Simulation summary

With r2SCAN+rVV10, we obtain for a (310) slab of AgCdGaTe₃ (C222₁, #20) (remark: on (310), S next to Ga, H to Te) a dissociation barrier of adsorbed H₂S with the functional used in this calculation of 0.31 eV, an energy of the H₂S splitting transition state in the functional used for this attempt of -0.49 eV and a dissociative chemisorption energy of H₂S with neighbouring fragments, using the run's exchange-correlation functional of -0.57 eV.